First-principles data

solid Mn(tmeda)(C4H14NSi2)2 (C4H14NSi2 has SMILES C[SiH](C)[N-][SiH](C)C) (molecular crystal in the P21/c structure, primitive cell of 4 formula units) was studied in r2SCAN-D4//rev-vdW-DF2 (remark: the same calculation in rev-vdW-DF2 missed its lab check on differences between like compounds), where its energy of sublimation in the static-lattice approximation equals 130.2 kJ/mol, its Δ_subH at 298 K (approximated by static Δ_subE − 2RT) equals 125.3 kJ/mol and its D4 dispersion contribution to the static sublimation energy equals 85.7 kJ/mol.
Within HISS, a mercury substitutional on germanium in rutile GeO2 in P42/mnm, no. 136 (N↑ − N↓ equivalent to 2 μB at q = 0 and 1 μB at q = -1) (remark: from an extrapolated curve; such barriers missed their lab check, and real ones can be far lower) is found to have a classical electron capture barrier at charge 0 from the configuration coordinate diagram of 0.96 eV.
the bilayer with HfS2 below and HfSSe above, AbC AcB stacking, HfSSe layered S-Hf-Se from the bottom (stacking listed bottom to top, anions in uppercase, layers strained to a common in-plane lattice constant) was studied in optB86b-vdW (remark: not checked against measurements; sensitive to the choice of valence shells), where its van der Waals gap (distance between facing atomic planes) equals 3.029 Å.
CH2C(CH2)N* → CH2CN* + CH2* on Al-terminated NiAl(100) was studied in harmonic transition-state theory on r2SCAN+rVV10//rev-vdW-DF2 (remark: the same calculation in rev-vdW-DF2 missed its lab check on barriers), where its lg(k_fwd/s⁻¹) at 200 °C equals -12.7, its lg(k_fwd/s⁻¹) at 300 °C equals -8.0, its lg(k_fwd/s⁻¹) at 400 °C equals -4.7 and its log10 of the reverse rate constant in s⁻¹ at 300 °C, per site at unit coverages equals -3.5.
Within HISS, a C dangling bond (backed by three Si) with added NH2 near the interface of SiO2 on the polar faces of 4H-SiC (1.0 Å into the 4H-SiC from interface 2, the C face, (000-1), of 4H-SiC against SiO2) (remark: one site in one model; shallow levels aren't counted; a lower structure may be missing; its depth differs with its charge) is found to have a stable charge state q at EF = EV (4H-SiC) of 1 e and a stable defect charge in the n-type limit (EF = E_CBM) of 4H-SiC of 0.00 e.
Within HISS, an Al vacancy near the interface of pseudomorphic Al0.25Ga0.75N on GaN(0001) (3.5 Å into the Al0.25Ga0.75N from interface 2, the N face, (000-1), of GaN against Al0.25Ga0.75N, at a site bonded to 4 N) (remark: one site in one model; a metastable level in HSE06; a broken-symmetry spin state; the same calculation in HSE06 missed its lab check) is found to have an ε(+1/0) − E_VBM, GaN of 1.39 eV.
the decomposition of surface-bound Al(CH3)2Cl to surface-bound Al(CH3)2 and chlorine adatom on Rh(100) was studied in harmonic transition-state theory on RPBE//rev-vdW-DF2 (remark: it probably has a faster way to split), where its lg(k_fwd/s⁻¹) at 200 °C equals 10.7, its lg(k_fwd/s⁻¹) at 300 °C equals 11.0, its lg(k_fwd/s⁻¹) at 400 °C equals 11.3, its log10 of the reverse rate constant in s⁻¹ at 300 °C, per site at unit coverages equals 9.5 and its common logarithm of the reaction probability per molecule striking the surface from the gas at 300 °C equals -0.5.
Within rev-vdW-DF2//r2SCAN+rVV10, the reaction O-Si(SiCl3)Cl2* + H2O2 → O-Si(SiCl3)Cl(OOH)* + HCl (co-reactant's ligand exchange; following O-H* + Si2Cl6 → O-Si(SiCl3)Cl2* + HCl; the grafted Si is bonded to one O of the surface; SiCl3 = trichlorosilyl) on hydroxylated α-cristobalite SiO2(101) (single silanols, 4.9 OH/nm²) (in-plane supercell area of 1.63 nm²) (remark: not checked against measurements) is found to have a binding energy of the reactant to the surface (negative if bound) of -0.63 eV, an overall reaction energy ΔE (isolated reactants → isolated products) of -0.05 eV, an energy of the separated products relative to the separated reactants for the best site identified of -0.25 eV, an energy of the adsorbed products relative to the separated reactants, prior to desorption of -0.44 eV and a ΔE for desorption of the volatile product of 0.39 eV.
Within HSE06, an O atom (bonded to 1 H at 0.97 Å and 2 Al at 1.81 to 1.89 Å; bonded to the added H; 3.1 Å into the amorphous Al2O3 from the interface at the Ga face (0001) of GaN) at an O vacancy with added H (charge +3; 2.7 Å into the amorphous Al2O3 from the interface at the Ga face (0001) of GaN) in a stack of GaN(0001) with an overlayer of Al2O3 (remark: one small model of the interface; the glass has partly ordered; includes a wider rearrangement of the stack; atoms move off their sites; the passivant doesn't stay bonded at the defect) is found to have a q_O (IAO, ground state) of -0.75 e.
The complex formed by a sodium substitutional on magnesium and a titanium substitutional on magnesium in Mg1 O1 (most stable geometry for each charge state) was studied in DD-r2SCAN (remark: not checked against measurements), where its relaxation volume of the defect with charge 0 equals 6.1 Å3.
OH⁻-mediated Si–P bond cleavage in Si(OH)3–PH2 in water, a cluster model of phosphorus-doped silicon (explicit solvation by 3 further H2O, 1 mol dm⁻³ etchant, by an associative mechanism) was studied in DLPNO-CCSD(T)/CBS//B3LYP-D4 plus ωB97M-V/SMD solvation (remark: this method missed its lab check; in ωB97M-V/SMD it lies below a neighboring minimum, so is no barrier from that side), where its Gibbs free energy of TS2 (Si–P bond cleavage) relative to the separated reactants at 25 °C equals 4.4 kJ/mol.
a two-layer WSSe stack with atomic planes S, W, Se, Se, W, S from bottom to top, under interlayer sliding from AbA BcB into AbA CaC stacking (under 1 GPa of vertical compressive stress, atomic planes lettered upward, capitals mark anions) was studied in LDA (remark: not checked against measurements), where its monolayer (1L) 2D stiffness C11 equals 145.8 N/m and its monolayer (1L) 2D stiffness C12 equals 27.4 N/m.
Within RPBE ΔSCF on r2SCAN+rVV10 geometries, a Br atom (bonded to Ti, and to Ti of the surface; Br-Ti 2.52 Å, Br-surface Ti 2.58 Å; one of 2 alike) of intact adsorbed TiBr4 on clean C54 TiSi2(001) surface (adsorbed at a surface density of 0.64 × 10¹⁴ per cm²) (remark: its lab check passed, but had no case like this; the thin slab distorts; the surface is metastable, as it has a lower form; partly dissociated, with a bond stretched by over 18%) is found to have a binding energy of the Br 3d5/2 photoemission line (zero at the Fermi level, calibrated using one measured line) of 69.48 eV.
Within r²SCAN, a Zn atom (bonded to 5 O; 2.41 Å from the defect) at an O vacancy (charge +2; the missing O was bonded to 1 In, 2 Ga and 1 Zn; nearest metals Zn at 2.4 Å, Ga at 2.5 Å, In at 2.8 Å, Ga at 2.9 Å and Ga at 3.5 Å) in amorphous In-Ga-Zn oxide (In:Ga:Zn = 3:2:1) (remark: such values missed their lab check; a learned potential made the glass) is found to have a ⁶⁷Zn NMR quadrupolar coupling parameter C_Q of 24.4 MHz and a quadrupolar asymmetry parameter ηQ of 0.28.
Within DD-PBE0 on HSE06 geometries, the complex formed by a niobium substitutional on zirconium and a vacant oxygen site in monoclinic ZrO2 (charge +2, spin 1/2, on the O site with 3 Zr at a mean 2.09 Å, about C1 symmetry, nucleus: Nb with 6 O at 1.93 to 2.24 Å, part of the defect and with the most spin) is found to have a spin-up minus spin-down electron count in the atom's Voronoi cell of 0.680 electrons.
Within r2SCAN with semicore states, an In atom (bonded to 6 O at 2.09 to 2.31 Å) in In-Ga-O in the amorphous phase (In:Ga at. ratio 3:1) (quenched sample no. 7, free of defects) (remark: such values missed their lab check, which had only other elements; a learned potential made the glass) is found to have a C_Q(¹¹⁵In) of -235 MHz.